First-principles data

At the CCSD(T)//ωB97X-D3(BJ) (ωB97X-V for some structures) level, the protonolysis reaction WF6 + CH3C(O)OH → W(CH3C(O)O)F5 + HF in the gas phase (remark: the same calculation in ωB97M-V missed its lab check on activation energies; its basis overbinds saddles with such heavy atoms, so the barrier is probably too low) shows an activation enthalpy at 298 K relative to the separated reactants on the singlet surface of 42.6 kJ/mol.
At the optB86b-vdW on r2SCAN geometries level, vacancy-mediated Ti diffusion in rhodium aluminide (Pm-3m) (on Al's site, paired with a vacancy of Al) (remark: not checked against measurements) shows a solute–vacancy binding energy (positive = attractive) of 0.08 eV.
At the DFT-r2SCAN level, Ar grain-boundary diffusion in fcc Rh along the Σ5 (210)[001] symmetric tilt boundary (remark: this method missed its lab check) shows an energy barrier for migration along [001] of the pair formed by Ar on a Rh site and a Rh vacancy of 2.15 eV, an energy barrier for migration along [1-20] of the pair formed by Ar on a Rh site and a Rh vacancy of 2.67 eV and an Ar interstitial(cy) migration barrier along [001] of 1.24 eV.
According to r2SCAN+rVV10, rock salt Al0.67Sc0.33N with Mg on 4.17% of the cation sites and Ti on 4.17% of the cation sites (stress-free, one quasi-random Al28Sc16Ti2Mg2N48 cell) has an average Bader charge of Al of 2.52 e, an average Bader charge of Sc of 1.89 e, an average Bader charge of Mg of 1.71 e, an average Bader charge of Ti of 2.10 e and an average Bader charge of N of -2.26 e.
According to rev-vdW-DF2//r2SCAN+rVV10, the reaction N2H4(g) → N2H3* + H* (dissociative adsorption; N2H3 goes to the In adatom and H to the N rest atom) at an adatom and the nearest rest atom (bare In and bare N) on clean InN(000-1) with a 2×2 In-adatom reconstruction (1.30 nm² cell) (remark: r2SCAN+rVV10 missed its lab check on barriers) has an activation barrier from the adsorbed state of 0.21 eV, an apparent barrier referenced to separated reactants of -1.09 eV and an activation energy of the reverse reaction of 1.17 eV.
According to LDA on rescaled PBEsol geometries, the solute Co on the (100) surface of Cu (Fm-3m) (unreconstructed, with the step along [011], on the vicinal (9 -1 1) surface with terraces 11.4 Å wide, one Co per 7.6 Å of step, with Co attached to the step as an adatom) has a magnetic moment on the Co atom of 1.7 Bohr magnetons.
According to r2SCAN on r2SCAN+rVV10 geometries, a C atom (bonded to 2 H, C and Ru) of intact adsorbed RuCpEt(CO)2 on hydroxylated monoclinic ZrO2(-111), with 4.5 bridging OH per nm² (coverage 0.75 per nm²) has an initial-state Bader charge of C (no core hole) of -0.06 e, a C Bader charge (core-hole state, incl. hole charge) of -1.03 e and a Bader electron gain ΔN of the adsorbate in response to core ionization (overestimates the transferred charge) of 0.07.
According to DFT-HSE06, the N–N complex (NO–NO) in monoclinic hafnia (on the O site with 3 Hf neighbours at a mean 2.08 Å and the O site with 3 Hf neighbours at a mean 2.08 Å, net spin 1 μB at charge +1 and 0 μB at charge 0) (remark: it has rearranged away from the named sites; one charge is never the lowest (negative U); such energies were too low in their lab check) has a vertical emission energy for radiative capture of an electron by the defect in charge state +1 of 1.56 eV and an E_abs for electron photoemission to the conduction band from q = 0 (vertical) of 4.31 eV.
According to RPBE//rev-vdW-DF2, the reaction SiI* + H* → HI* + Si* on Si-terminated HfSi(210) (axes b < c < a) (remark: the path's real top is probably higher; only an estimate, as no saddle converged) has an E_a relative to separately adsorbed reactants of 1.14 eV.
At the DFT-HSE06 level, interstitial H near the SiO2/Al0.25Ga0.75N interfaces on both polar faces (1.5 Å into the amorphous SiO2 from interface 1, the metal face, (0001), of Al0.25Ga0.75N against SiO2, bonded to 1 N at charge +1, bonded to 1 Al at charge -1) (remark: one site in one model; a metastable level; the H stays a proton, with its electrons on the stack's own atoms; its depth differs with its charge; this method missed its lab check) shows an E_t − E_v (+1/0), Al0.25Ga0.75N of 3.46 eV, an E_C − E_t (+1/0, Al0.25Ga0.75N) of 0.25 eV, an ε(+1/0) − E_VBM, a-SiO2 of 4.46 eV and a thermodynamic transition level (+1/0), energy below the conduction band minimum of amorphous SiO2 of 3.01 eV.
According to DFT-PBEsol, Hf0.75Zr0.25O2 + 3.12 at.% Mg (cation basis), orthorhombic Pbca, antipolar, with 1.56% of O sites empty to balance the dopant charge (stress-free, one quasi-random Hf23Zr8MgO63 cell) (remark: not checked against measurements) has a relative energy with respect to the ferroelectric Pca2_1 phase of -14.2 meV per formula unit.
At the r2SCAN on HSE06 geometries level, Mg on the Si site (MgSi) in 3C-silicon carbide (F-43m) (3C polytype, charge 0, spin 1, about C3v symmetry) shows a sum of C atomic spin populations of 1.86 electrons, a sum of Mg atomic spin populations of 0.10 electrons and a sum of Si atomic spin populations of 0.04 electrons.